Computed values

gas-phase dissociation CoCp(thf) → Co(thf) + Cp, thf: tetrahydrofuran by ωB97M-V//ωB97X-D3(BJ) (remark: not checked against measurements) -> bond cleavage energy at 0 K 3.37 eV
gas-phase dissociation Ru(acac)2(cod) → Ru(acac)2 + cod, acac: acetylacetonato, cod: 1,5-cyclooctadiene by PBE0-D3(BJ)//ωB97X-D3(BJ) (remark: not checked against measurements) -> bond cleavage energy at 0 K 2.17 eV
gas-phase dissociation BMe2(tBu) → BMe(tBu) + CH3 by r2SCAN-D4//ωB97X-D3(BJ) (remark: not checked against measurements) -> bond cleavage energy at 0 K 4.06 eV
the gas-phase dissociation LaCl2(OEt) → LaCl2 + OEt by PBE0-D3(BJ)//ωB97X-D3(BJ) (remark: not checked against measurements; a structure keeps a stray imaginary mode) -> bond cleavage energy at 0 K 4.76 eV
the gas-phase dissociation TiCl3(hmds) → TiCl3 + hmds, hmds: bis(trimethylsilyl)amido by B2GP-PLYP-D3(BJ)//ωB97X-D3(BJ) (remark: not checked against measurements) -> bond cleavage energy at 0 K 4.17 eV
gas-phase dissociation AsMe2(OiPr) → AsMe(OiPr) + CH3 by ωB97M-V//ωB97X-D3(BJ) (remark: not checked against measurements) -> bond cleavage energy at 0 K 2.68 eV
gas-phase dissociation VH(NHMe)3 → VH(NHMe)2 + NHMe by CCSD(T)//ωB97X-D3(BJ) (remark: not checked against measurements; some of this molecule's thresholds have a large triples correction) -> bond cleavage energy at 0 K 3.40 eV
gas-phase dissociation NbF5(SMe2) → NbF4(SMe2) + F by r2SCAN-D4//ωB97X-D3(BJ) (remark: not checked against measurements) -> bond cleavage energy at 0 K 5.62 eV
gas-phase dissociation Pd(OH)(dmap) → Pd(dmap) + OH, dmap: 1-dimethylamino-2-propoxo by PBE0-D3(BJ)//ωB97X-D3(BJ) (remark: not checked against measurements) -> bond cleavage energy at 0 K 2.85 eV
gas-phase dissociation ZrH(iPr)3 → Zr(iPr)3 + H by r2SCAN-D4//ωB97X-D3(BJ) (remark: not checked against measurements) -> bond cleavage energy at 0 K 3.17 eV
gas-phase dissociation W(CO)5(SMe2) → W(CO)4(SMe2) + CO by B2GP-PLYP-D3(BJ)//ωB97X-D3(BJ) (remark: not checked against measurements) -> bond cleavage energy at 0 K 1.90 eV
gas-phase dissociation LaEt2(OH) → LaEt(OH) + C2H5 by PBE0-D3(BJ)//ωB97X-D3(BJ) (remark: not checked against measurements) -> bond cleavage energy at 0 K 2.43 eV
gas-phase dissociation Zr(OMe)3(OSiMe3) → Zr(OMe)2(OSiMe3) + OCH3 by PBE0-D3(BJ)//ωB97X-D3(BJ) (remark: not checked against measurements) -> bond cleavage energy at 0 K 4.69 eV
gas-phase dissociation W(CO)4(py) → W(CO)3(py) + CO, py: pyridine by ωB97M-V//ωB97X-D3(BJ) (remark: not checked against measurements) -> bond cleavage energy at 0 K 1.74 eV
gas-phase dissociation InCl3(NHMe2) → InCl2(NHMe2) + Cl by CCSD(T)//ωB97X-D3(BJ) (remark: not checked against measurements) -> bond cleavage energy at 0 K 4.08 eV
gas-phase dissociation VH(OEt)3 → VH(OEt)2 + OEt by B2GP-PLYP-D3(BJ)//ωB97X-D3(BJ) (remark: not checked against measurements; a structure keeps a stray imaginary mode) -> bond cleavage energy at 0 K 3.52 eV